Calculated properties

r²SCAN+rVV10 run on a free-standing (010) film of 6 cation layers cut from polar orthorhombic (Pca21) HfO2, polar axis c, 2×1 cell, bare, doped with 2 N for O and 1 O vacancy per 53 Å² cell, dopants in the middle layers (remark: not checked against measurements; the doped film is only metastable; includes a rearrangement of a face) finished: solution energy (taking up NH3 and giving off H2O) = 2.872 eV per N